Calculated properties

When the neutral Va_O defect in ordered Mg0.5Zn0.5O (I-42d) (32-atom supercell at +0.75% (001) epitaxial strain) is calculated with HSE06, the calculated largest gap near E_F is 2.601 eV and the calculated HOMO-LUMO energy gap ΔE_HL is 2.601 eV. When Mg0.5Zn0.5O (alloy) is measured, the band gap is 4.5 eV (film, metastable solid solution).
When the (100) surface of BaZnP (C2/m) (11.4 Å film) is calculated with HSE06 (remark: doubtful: this k-mesh is coarse for a metal), the CBM depth below vacuum is 2.74 eV.
When Pt5Co3Fe2 (P4/mmm) is calculated with PET-OMat-S (machine-learned potential), the volume per atom is 13.7 Å³ per atom.
We ran PBEsol on a (001)-oriented surface of TiNiSi-type SnPdLa (thickness t = 7.9 Å) and found that its specific surface energy is 1.29 J m-2.
We ran PET-OMat-S (machine-learned potential) on Ge6Si9Sb (C2/m) (two widely spaced dopants) and found that its pair interaction energy (negative = attractive) is 0.143 eV.
When ordered ZnTe0.5Se0.5 (P4mm) is calculated with r2SCAN+rVV10, the arithmetic mean of the Voigt and Reuss shear moduli is 16.68 GPa, the Hill-averaged Young's modulus is 40.83 GPa, the excess enthalpy over a mechanical mixture of P4/nmm ZnTe and P4/nmm ZnSe is 12.76 meV atom⁻¹ and the isotropic Poisson ratio (VRH) is 0.224.
When a (110)-oriented surface of CoAsO4 (Imma) (thickness t = 10.0 Å) is calculated with r2SCAN, the CBM depth below vacuum is 5.01 eV.
When a neutral Sn-on-Si antisite (site 5 of 12) in Sn3GeSi12 (Cm) (32-atom cell, from the pure elements) is calculated with r2SCAN, the ΔE_f is 0.71 eV.
We ran HSE06 on a (101)-oriented surface of ScY3Mg2 (P4/mmm) (thickness t = 13.9 Å) and found that its N(E) within ~0.2 eV of E_F is 1.022 states/eV per atom.
When CdAg5Al10 (Cm) (close pair) is calculated with MACE-MPA-0 (machine-learned potential) (remark: doubtful: the cells may differ in a second way, such as a distortion that only some of them made, so their differences needn't come from the stated change), the pair interaction energy (negative = attractive) is -0.074 eV.
We ran PBEsol on a (001)-oriented surface of Rh5Cr2 (C2/c) (thickness t = 6.7 Å) and found that its N(E) within ~0.2 eV of E_F is 1.308 states/eV per atom, its spin polarisation of the electronic states near the Fermi level is 18.59 % and its maximum local spin moment is 2.197 μB.
When a neutral P vacancy in BaAlP2O8 (P-3m1) (36-atom cell, from the pure elements) is calculated with MACE-MPA-0 (machine-learned potential), the ΔE_f is 12.59 eV.
When a (010)-oriented film of AgAu2SrGe (~9 Å thick ({100} of the parent tetragonal lattice)) is calculated with optB86b-vdW, the work function Φ is 3.80 eV.
When Al6VNb (P4/mmm) is calculated with r2SCAN, the lattice parameter a is 3.793 Å and the lattice constant c is 8.408 Å.
When the neutral Va_Ca defect in Cu4CaSi3 (P4/mmm) (32-atom simulation cell) is calculated with r2SCAN, the N(E) within ~0.4 eV of E_F is 0.382 states/eV per atom.
We ran PET-OMat-S (machine-learned potential) on ordered Cs0.75Rb0.25Se3 (P1) and found that its arithmetic mean of the Voigt and Reuss shear moduli is 3.33 GPa, its Hill-averaged Young's modulus is 8.74 GPa, its highest Γ-point phonon frequency of the simulation cell is 255.0 1/cm, its excess enthalpy over a mechanical mixture of P-1 CsSe3 and P-1 RbSe3 is 0.321 meV atom⁻¹, its isotropic Poisson ratio (VRH) is 0.311 and its longitudinal sound speed in the polycrystalline material is 1.765 km s⁻¹.
When a neutral Se vacancy (site 2 of 5) in Ga8Se5S3 (P3m1) (48-atom cell, from the pure elements) is calculated with optPBE-vdW (remark: doubtful: it includes the strain energy of another functional's geometry), the ΔE_f is 2.16 eV.
We ran PBEsol on RuW2Ta3 (P4/mmm) and found that its N(E) within ~0.2 eV of E_F is 0.545 states/eV per atom.
We ran r2SCAN on GaIr2Sr2Ge (P4mm) and found that its N(E) within ~0.4 eV of E_F is 0.452 states/eV per atom.
When a (100)-oriented surface of SnZn2Sc2 (P4/mbm) (thickness t = 10.2 Å) is calculated with PET-MAD-S 1.6 (machine-learned potential), the specific surface energy is 1.33 J m-2.
We ran MS-PBEl on a (110)-oriented surface of Sn2InTe4 (I-42d) (thickness t = 11.1 Å) and found that its N(E) within ~0.2 eV of E_F is 0.156 states/eV per atom.
When a neutral La vacancy in Sr3La3ScSe8 (R-3m) (30-atom cell, from the pure elements) is calculated with OFR2 (remark: doubtful: it includes the strain energy of another functional's geometry), the ΔE_f is 2.88 eV.
When a (010)-oriented surface of Al5Ru6W (Cmmm) (thickness t = 19.0 Å) is calculated with WC, the work function Φ is 4.55 eV.
When the Re_Si defect in SrSiO3 (Pm-3m) (1 of 8 replaced) is calculated with LMBJ, the total spin moment m_s of the cell is 3 μB and the maximum local spin moment is 2.439 μB.
When CrWN2 (R3m) is calculated with BEEF-vdW (remark: not the ground state), the N(E) within ~0.2 eV of E_F is 0.533 states/eV per atom, the mean magnitude of the group velocity on the Fermi surface is 3.038 10⁵ m/s, the spin polarisation of the electronic states near the Fermi level is -23.70 % and the maximum local spin moment is 2.379 μB.
We ran WC on a (010)-oriented surface of Hf2S3 (C2/m) (thickness t = 15.9 Å) (remark: doubtful: it includes the strain energy of another functional's geometry) and found that its specific surface energy is 0.79 J m-2.
When the Sn_Ge defect in Al3ZnSc3Ge2 (P31m) (1 of 6 replaced) is calculated with PBEsol, the ΔE_sub is 0.73 eV.
When the (110) surface of Pb6S5 (C2/m) (5.9 Å film) is calculated with LDA (remark: doubtful: it includes the strain energy of another functional's geometry), the specific surface energy is 0.41 J m-2.
When a neutral B interstitial in BaGe6 (P21/m) (28-atom cell) is calculated with PBEsol, the N(E) within ~0.4 eV of E_F is 0.333 states/eV per atom.
We ran PET-OMat-S (machine-learned potential) on PdRuZr2 (P4/mmm) and found that its arithmetic mean of the Voigt and Reuss shear moduli is 34.82 GPa, its Hill-averaged Young's modulus is 96.98 GPa, its elastic stiffness c11 is 210.1 GPa, its elastic stiffness c12 is 117.5 GPa, its elastic stiffness c13 is 132.0 GPa and its elastic stiffness c33 is 172.0 GPa.
When a (010)-oriented surface of PtBa2Si (Amm2) (thickness t = 5.0 Å) is calculated with HSE06 (remark: doubtful: it includes the strain energy of another functional's geometry), the specific surface energy is 0.40 J m-2.
We ran optB88-vdW on inverse Heusler AlCoFe2 (remark: doubtful: it includes the strain energy of another functional's geometry) and found that its heat of formation is -0.25 eV/atom.